Simulation summary

indium zinc oxide (amorphous, 1 In per 2 Zn), O atom (bonded to 1 In and 3 Zn; 3.70 Å from the defect) at an O vacancy holding one H (charge -1; as H on metal; the missing O was bonded to 1 In and 3 Zn; nearest metals Zn at 1.9 Å, Zn at 2.1 Å, In at 2.3 Å, Zn at 2.4 Å and Zn at 2.8 Å)
functional: LAK on r²SCAN geometries
remark: such values missed their lab check; a learned potential made the glass; it may ionize in a larger cell; metals trap two of the electrons, and in HSE06 such forms are almost never as stable as charge +1
C_Q(¹⁷O): 1.64 MHz

amorphous Ga-Zn oxide (Ga:Zn = 2:1), O atom (bonded to 2 Ga and 1 Zn at 1.83 to 2.12 Å), defect-free, quenched sample 6
functional: r²SCAN with semicore states
remark: such values missed their lab check; a learned potential made the glass
C_Q(¹⁷O): 4.01 MHz

a-InGaZnO (In:Ga:Zn = 5:1:6), O atom (bonded to 2 In and 2 Zn; to 1 In and 3 Zn without the defect; 2.60 Å from the defect) at interstitial H (charge -1; as H on metal; nearest metals Zn at 1.7 Å, Zn at 1.9 Å, In at 2.3 Å, Zn at 2.5 Å and Zn at 3.1 Å)
functional: LAK on r²SCAN geometries
remark: such values missed their lab check; a learned potential made the glass; usually not the lowest form at this charge; includes a lasting rearrangement of the glass; the sign means little, as η is near 1
C_Q(¹⁷O): -2.01 MHz

a-InGaZnO (In:Ga:Zn = 1:3:2), O atom (bonded to 2 In and 1 Zn at 2.00 to 2.04 Å), quenched, defect-free, sample ID 6
functional: LAK on r²SCAN geometries
remark: such values missed their lab check; a learned potential made the glass
C_Q(¹⁷O): 5.17 MHz